{"compound": "In-Ga-O in the amorphous phase (In:Ga at. ratio 1:2)", "system": "O vacancy (charge +1; the missing O was bonded to 3 Ga; nearest metals Ga at 1.6 Å, Ga at 1.9 Å, Ga at 2.2 Å, In at 3.2 Å and Ga at 3.7 Å)", "method": "LAK on r²SCAN geometries", "remark": "not checked against measurements; a learned potential made the glass; this form is never the stable one in HSE06", "rms EPR linewidth ΔB_rms (whole pattern, In, Ga and H hyperfine structure) [mT]": 68.3, "overall ESR hyperfine broadening from In, Ga and H nuclei (standard deviation σ, single dominant nucleus excluded) [mT]": 32.0, "spin participation ratio (as a fraction of a cell of about 180 atoms)": 0.043}
{"compound": "Ru", "space_group": "P63/mmc", "system": "Ni replacing Ru at the I1 fault, (0001) plane,", "method": "PBEsol on r²SCAN geometries", "remark": "not checked against measurements; the reference site may not be converged", "segregation energy at the site closest to the fault plane (negative = bound) [eV]": -0.143}
{"compound": "3C-SiC", "space_group": "F-43m", "system": "Zn dopant on a C site, charge state +4, off-site Zn (interstitial–vacancy-like), free-carrier scattering neglected, defect concentration 1×10²⁰ cm⁻³", "method": "HSE06 (partly with r²SCAN force constants) + T-matrix and Boltzmann transport", "remark": "the same calculation in r2SCAN missed its lab check on dopants that give free carriers; the defect's scattering is probably a little low; may not be converged in the phonon mesh; from a small supercell, whose images affect the defect strongly", "300 K lattice thermal conductivity with phonon MFPs boundary-limited to 20 nm [W m-1 K-1]": 27.0, "300 K lattice thermal conductivity with phonon MFPs boundary-limited to 100 nm [W m-1 K-1]": 51.5, "300 K lattice thermal conductivity with phonon MFPs boundary-limited to 1000 nm [W m-1 K-1]": 75.2}
{"compound": "PH3 adsorbed on Si(100)-(2×1), with one Cl on each dimer atom", "system": "coverage 0.85 per nm², intact", "method": "r²SCAN+rVV10", "remark": "not checked against measurements", "energy of adsorption, negative when adsorption is favorable [eV]": -0.15}
{"compound": "gas-phase reaction BiH2Br → BiH + HBr", "method": "ωB97M-V", "remark": "spin-contaminated", "magnitude of the imaginary vibrational frequency at the first-order saddle point [cm⁻¹]": 488, "transition-state Bi-H bond length (bond being broken) [angstrom]": 2.146, "transition-state Bi-Br bond length (bond being broken) [angstrom]": 2.986, "interatomic distance between bromine and hydrogen in the transition state, for the bond that forms [angstrom]": 1.553}
{"compound": "In-Ga-O in the amorphous phase (In:Ga at. ratio 3:1)", "system": "In atom (bonded to 6 O; 2.74 Å from the defect) at interstitial H (charge +1; as a hydroxyl; nearest metals Ga at 2.5 Å, In at 2.7 Å, Ga at 2.9 Å, Ga at 3.2 Å and In at 3.2 Å)", "method": "r²SCAN", "remark": "not checked against measurements; a learned potential made the glass; without the cell's charged background, about 0.2 eV higher per unit of positive charge; with the core hole its sign may differ", "ΔEB(In 1s, initial state) with respect to the pristine-film In average [eV]": 0.20, "initial-state In 1s core-level binding energy shift relative to the same atom in the defect-free structure [eV]": 0.33}
{"compound": "(CH3)2NNH2* fragmentation step giving N(CH3)2* + NH2* on an Rh(111) slab", "method": "rev-vdW-DF2", "remark": "this method missed its lab check", "intrinsic activation energy of the surface step, from the adsorbed reactant [eV]": 0.38, "Ea,app (from the gas-phase reactant) [eV]": -1.32}
{"compound": "free-standing monolayer 1H-MoS2 with a 21.8°, Mo-Mo-bonded 5-7 tilt boundary and one adsorbed Re atom", "method": "HSE06+rVV10 on r²SCAN+rVV10 geometries", "remark": "not checked against measurements; the saddle is unconfirmed; leaving the opening costs more", "permeation barrier across the sheet, referenced to the landing site [eV]": 0.53}
{"compound": "Nb_Pt point defect in suspended monolayer 1T-PtSe2", "method": "dielectric-dependent range-separated hybrid r²SCAN", "remark": "such values missed their lab check", "(+1/0) level relative to the valence band maximum [eV]": 1.08, "(+1/0) level's depth below the conduction band minimum [eV]": 1.40, "vacuum-referenced (+1/0) charge transition level [eV]": -5.36, "(0/-1) level relative to the valence band maximum [eV]": 2.20, "(0/-1) level's depth below the conduction band minimum [eV]": 0.28, "vacuum-referenced (0/-1) charge transition level [eV]": -4.25}
{"compound": "B20 RuSi", "system": "As interstitial", "method": "r²SCAN", "remark": "the guest may have taken a host atom's site", "QTAIM charge of the As atom with the defect in the +1 charge state [e]": -0.07}
{"compound": "the gas-phase dissociative electron attachment e⁻ + CoH(CO)3 → CoH(CO)2⁻ + CO", "method": "PBE0-D3(BJ)//ωB97X-D3(BJ)", "remark": "not checked against measurements; the double hybrid and the other functionals disagree", "minimum energy thermochemically required for the reaction at 0 K [eV]": 0.08}
{"compound": "the reaction Al(N(CH3)2)3* → Al(N(CH3)2)2* + N(CH3)2* on Al/Co-terminated CoAl(110)", "method": "harmonic transition-state theory on optB88-vdW//rev-vdW-DF2", "remark": "the same calculation in rev-vdW-DF2 missed its lab check on barriers; the program warned about an electronic state; the barrier may be far too high, as the path may not begin at the reactant's lowest pose", "log10 k_fwd (s⁻¹) at 200 °C": 5.6, "log10 k_fwd (s⁻¹) at 300 °C": 6.7, "log10 k_fwd (s⁻¹) at 400 °C": 7.5, "log10 kb (s⁻¹ per site, unit coverages) at 300 °C": 7.3, "common logarithm of the reaction probability per molecule striking the surface from the gas at 300 °C": 0.0}
{"compound": "amorphous Si3N4 with 4.3 NH2 and 4.3 NH per nm²", "system": "tricarbonyl(trimethylenemethane)ruthenium adsorbed on a full inhibitor layer of benzotriazole (bound by benzotriazole + NH2* → C6H4N3* + NH3; 3.4 per nm²), less one molecule per cell,, 1.16 nm² cell, gas at 10 Pa", "method": "transition-state theory on r²SCAN+rVV10", "remark": "not checked against measurements; one patch of a glass that a learned potential made; the slab has a lower form; with estimated vibrations", "log10 of the equilibrium site occupancy (fraction of sites) by the intact molecule at 250 °C, neglecting reactions": -7.4}
{"compound": "wurtzite ZnO", "system": "(0001) film at +2% biaxial strain, uniform polarization reversal through the layered hexagonal structure", "method": "HSE06 on r²SCAN+rVV10 geometries", "remark": "not checked against measurements", "switching barrier Eb [meV per formula unit]": 190.6}
{"compound": "removal of one neutral chlorine atom from gaseous SiCl2⁻ to leave SiCl⁻", "method": "ωB97M-V//ωB97X-D3(BJ)", "remark": "not checked against measurements", "energy of dissociation at 0 K [eV]": 4.51}
{"compound": "an extra Y atom in amorphous Ti42C17N41", "system": "relaxed from the largest voids, mean over sites", "method": "r²SCAN", "remark": "this method missed its lab check; a learned potential made the glass; other atoms move most in some hops; single hops understate the barrier to diffusion", "Em of the easiest single hop [eV]": 1.97, "E_sol at the saddle point of the easiest hop, referenced to bulk Y [eV]": -0.94}
{"compound": "the gas-phase reaction SbMe3 + H2O → SbMe2(OH) + CH4", "method": "transition-state theory on ωB97M-V//PBE0-D3(BJ)", "remark": "not checked against measurements; the barrier from the reactants' complex may be much higher", "log10 of the rate per molecule in s⁻¹ at a co-reactant partial pressure of 100 Pa and 200 °C": -16.9, "log10 of the rate per molecule in s⁻¹ at a co-reactant partial pressure of 100 Pa and 300 °C": -13.4, "log10 of the rate per molecule in s⁻¹ at a co-reactant partial pressure of 100 Pa and 400 °C": -10.9}
{"compound": "PtSi", "space_group": "Pnma", "system": "(1 0 2) surface, outer planes as cut: Pt/Si/Pt/Pt at depths of 0.0/0.1/0.7/1.3 Å, axes: 5.7 × 3.6 × 6.0 Å", "measured": "PtSi (Pnma): work function 5.4 eV (approximate mid-value of reported values)", "method": "r²SCAN+rVV10//rev-vdW-DF2", "remark": "not checked against measurements", "WF [eV]": 4.72}
{"compound": "free-standing (11-20)-cut membrane of corundum-structured Al2O3 (R-3c) comprising 6 cationic layers", "system": "reference cell for hkl: 4.8 × 4.8 × 13.0 Å, adsorbate loading per face: 2 HF per 36 Å²", "method": "r²SCAN+rVV10", "remark": "not checked against measurements; sensitive to the arrangement of H; the k-mesh can miss a band edge", "E_vac − E_CBM(bulk) averaged over both faces [eV]": 0.88}
{"compound": "gas-phase electron-impact dissociative ionization PtCl2(CO)2 + e⁻ → Cl⁺ + PtCl(CO)2 + 2e⁻", "method": "B2GP-PLYP-D3(BJ)//ωB97X-D3(BJ)", "remark": "not checked against measurements", "minimum energy thermochemically required for the reaction at 0 K [eV]": 16.24}
{"compound": "gas-phase dissociative electron attachment e⁻ + GeHMeCl2 → GeMeCl2⁻ + H", "method": "ωB97M-V//ωB97X-D3(BJ)", "remark": "not checked against measurements", "minimum energy thermochemically required for the reaction at 0 K [eV]": 0.47}
{"compound": "free-standing (001) slab of polar orthorhombic (Pca21) HfO2 with 6 cation layers", "system": "polar axis [001], (1×2) surface cell of 52 Å² with 1 × (F⁻ adsorbed on the P+ surface, F substituted for O on the P− surface)", "method": "HSE06 on r²SCAN+rVV10 geometries", "remark": "not checked against measurements; includes the effect of the field from its faces' net charge; rough, as the bare film leaves this phase", "ΔE_rxn per surface charge pair for bare slab + HF → modified slab + H2O [eV]": 0.345}
{"compound": "W", "space_group": "Im-3m", "system": "Ge on W's site at the 1/2⟨111⟩ edge dislocation, Burgers vector 1/2⟨111⟩, line along ⟨112⟩, glide plane (110), one defect per 7.7 Å of line", "method": "GGA-PBEsol", "shortest interatomic distance to Ge at the core [angstrom]": 2.48, "Löwdin atomic charge of Ge at the dislocation core [e]": -0.42, "distance of the lowest-energy site from the dislocation core centre [angstrom]": 0.9, "excess Voronoi volume of its most stable site in the clean dislocation core [%]": -2.8}
{"compound": "elementary step SiI3N(C(CH3)(NCH3))(CH3)* → SiI3* + Me-amd* on NiSi(111) with mixed Ni/Si termination", "system": "Me-amd: N,N'-dimethylacetamidinate", "method": "harmonic transition-state theory on RPBE//rev-vdW-DF2", "remark": "a lower path, on which other bonds change too, may exist; only an estimate, as no saddle converged", "log10 kb (s⁻¹ per site, unit coverages) at 300 °C": -14.0, "common logarithm of the reaction probability per molecule striking the surface from the gas at 300 °C": -24.1}